At the harmonic transition-state theory on RPBE//rev-vdW-DF2 level, the reaction SiN(CH3)2* + H* → HN(CH3)2* + Si* on Si-terminated NiSi2(111) (remark: the saddle is only one stage's, and another may be higher; DFT didn't follow the whole path) shows a log10 of the forward rate constant in s⁻¹ at 200 °C, per site at unit coverages of 6.3, a log10 of the forward rate constant in s⁻¹ at 300 °C, per site at unit coverages of 7.6, a log10 of the forward rate constant in s⁻¹ at 400 °C, per site at unit coverages of 8.6 and a log10 of the reverse reaction rate per site in s⁻¹ at unit coverages and 300 °C of 6.8. According to harmonic transition-state theory on r²SCAN+rVV10//rev-vdW-DF2, the dissociation of MoO2I* into MoOI* and O* on Si-terminated hexagonal MoSi2(10-11) (remark: the same calculation in rev-vdW-DF2 missed its lab check on barriers; no saddle, as the path falls straight to the products) has a log10 k_fwd (s⁻¹) at 200 °C of 2.6, a log10 k_fwd (s⁻¹) at 300 °C of 4.3, a log10 k_fwd (s⁻¹) at 400 °C of 5.6 and a log10 of the reverse reaction rate per site in s⁻¹ at unit coverages and 300 °C of 4.0. At the harmonic transition-state theory on rev-vdW-DF2 level, the reaction CoCp2* + H* → Co(Cp)* + CpH* on Co/Si-terminated CoSi(100) (remark: this method missed its lab check on barriers; the path may rise further; only an estimate, as no saddle converged) shows a log10 of the forward rate constant in s⁻¹ at 200 °C, per site at unit coverages of -4.3, a log10 of the forward rate constant in s⁻¹ at 300 °C, per site at unit coverages of -1.2, a log10 of the forward rate constant in s⁻¹ at 400 °C, per site at unit coverages of 0.9 and a log10 of the reverse reaction rate per site in s⁻¹ at unit coverages and 300 °C of -16.6. At the harmonic transition-state theory on optB88-vdW//rev-vdW-DF2 level, the elementary step SiH2Cl2* + * → SiHCl2* + H* on Cu(111) (remark: the same calculation in rev-vdW-DF2 missed its lab check on barriers) shows a log10 k_fwd (s⁻¹) at 200 °C of 13.0, a log10 k_fwd (s⁻¹) at 300 °C of 13.0, a log10 k_fwd (s⁻¹) at 400 °C of 13.1, a log10 of the reverse reaction rate per site in s⁻¹ at unit coverages and 300 °C of 9.2 and a log10 of the probability of reaction per surface impingement from the gas at 300 °C of -0.4.